Computed values

formula; system; theory; remark; isotropic ⁶⁷Zn hyperfine coupling constant [MHz]; smallest-magnitude principal component of the zinc-67 hyperfine interaction [MHz]; principal value of A(⁶⁷Zn) with the second-largest magnitude [MHz]; ⁶⁷Zn HFC tensor principal value of greatest magnitude [MHz]
amorphous InGaZnO4 with a low mass density of 5.53 g cm⁻³; "Zn atom (neighbours O at 1.93, 1.93, 2.15 and 2.27 Å; H at 1.80 Å; nearest metal Zn at 2.96 Å; 1.8 Å from the defect) at interstitial H (charge 0; as H on metal; nearest metals Zn at 1.8 Å, Zn at 1.8 Å, Zn at 2.5 Å, Zn at 2.6 Å and Ga at 2.8 Å)"; r2SCAN; "a learned potential made the glass; the structure isn't a minimum in HSE06; the isotropic part lacks core polarization; this form is never the stable one in HSE06"; -23.6; -6.1; -30.8; -33.7